tetragonal tungstia [P4/nmm, #129] / QSGW / computed energy gap 2.36 eV [measured: WO3 (P21/c): band gap 2.7 eV (n-type)]
CdHg4SSeTe3 [Cm, #8] / DFT-LDA / computed energy gap 0.00 eV
Sr4Au4As3P [Imm2, #44] / HISS / computed energy gap 0.81 eV
PbHg4Se2Te3 [I-4m2] / HISS / computed energy gap 0.72 eV
ScTeSe [Cm, #8] / HSE06 hybrid DFT / computed energy gap 0.46 eV
ordered Mg0.5Cd0.5Te [Pmc21, #26] / HSEsol / computed energy gap 2.35 eV
wurtzite cadmium monosulfide, uniaxially strained by +2% along [0001], zero transverse strain / HSE06 hybrid DFT / computed energy gap 2.12 eV [measured: unstrained CdS (wurtzite, P63mc): band gap 2.45 eV (direct)]
LiAlTe2 [I-42d] / HSE06 hybrid DFT / computed energy gap 3.13 eV